Calculated properties

NbNi2Si2 in I4/mmm, tetragonal, Al_Ni defect, site fraction 1/10 | LDA | near-Fermi-level density of states (DOS, window half-width ≈ 0.4 eV) 0.423 states/eV per atom